First-principles data

Crystal	Case	Functional	Remark	Relative energy with respect to the ferroelectric Pca2_1 film [meV per formula unit]
ZrO2 in the tetragonal P42/nmc phase	on a (111) polar-phase template at 0% epitaxial strain, each phase in its own minimum-energy orientation	DFT (LDA)	the same calculation in r2SCAN+rVV10 missed its lab check	12.6
Pca2₁ ZrO2 with 3.12% Mg on cation sites, compensated by vacancies on 1.56% of O sites	coherent with the (111) plane of the polar phase at +1% biaxial strain, in its own most stable orientation, one SQS supercell (Zr31MgO63)	DFT-PBEsol	not checked against measurements	0.0
Pca2₁ HfO2 with 3.12% Sr on cation sites, compensated by vacancies on 1.56% of O sites	coherent with the (111) plane of the polar phase at +3% biaxial strain, in its own most stable orientation, one SQS supercell (Hf31SrO63)	DFT (LDA)	not checked against measurements	0.0
tetragonal (P42/nmc) phase of ZrO2 doped with Sc on 6.25% of cation sites, with 1.56% of the O sites vacant for charge compensation	coherent with the (001) plane of the polar phase at -3% biaxial strain, in its own most stable orientation, one SQS supercell (Zr30Sc2O63)	r2SCAN+rVV10	this method missed its lab check	-27.4
polar orthorhombic HfO2 with Ce substituting for 6.25% of the cations	coherent with the (111) plane of the polar phase at +2% biaxial strain, in its own most stable orientation, one SQS supercell (Hf30Ce2O64)	HSE06 on r2SCAN+rVV10 geometries	not checked against measurements	0.0
antipolar Pbca phase of HfO2 with Ca substituted on 3.12% of the cation sites and 1.56% of the O sites vacant for charge compensation	coherent with the (001) plane of the polar phase at -2% biaxial strain, in its own most stable orientation, one SQS supercell (Hf31CaO63)	DFT (LDA)	not checked against measurements	-48.4
antipolar Pbca-ZrO2 with 6.25% of the host cations replaced by silicon	coherent with the (111) plane of the polar phase at +1% biaxial strain, in its own most stable orientation, one SQS supercell (Zr30Si2O64)	DFT (LDA)	not checked against measurements; the polar phase is strongly distorted	30.8
tetragonal (P42/nmc) phase of Hf0.5Zr0.5O2 doped with Gd on 6.25% of cation sites, with 1.56% of the O sites vacant for charge compensation	coherent with the (001) plane of the polar phase at 0% biaxial strain, in its own most stable orientation, one SQS supercell (Hf15Zr15Gd2O63)	r2SCAN+rVV10	this method missed its lab check	27.6
polar orthorhombic Hf0.5Zr0.5O2 with Ce substituting for 6.25% of the cations	coherent with the (001) plane of the polar phase at 0% biaxial strain, in its own most stable orientation, one SQS supercell (Hf15Zr15Ce2O64)	r2SCAN+rVV10	not checked against measurements	0.0
o-HfO2 (Pca2₁, polar)	on a (011) polar-phase template at -3% epitaxial strain, each phase in its own minimum-energy orientation	HSE06 on r2SCAN+rVV10 geometries	not checked against measurements	0.0
tetragonal (P42/nmc) ZrO2 with Ti on 6.25% of the cation sites	clamped to the polar phase's (001) plane at -1% biaxial strain, in its own lowest orientation, one quasi-random Zr30Ti2O64 cell	DFT (LDA)	the same calculation in r2SCAN+rVV10 missed its lab check	8.4
monoclinic P21/c HfO2 doped with 6.25% Si on the cation sites	coherent with the (001) plane of the polar phase at 0% biaxial strain, in its own most stable orientation, one SQS supercell (Hf30Si2O64)	DFT-r2SCAN	not checked against measurements	-36.5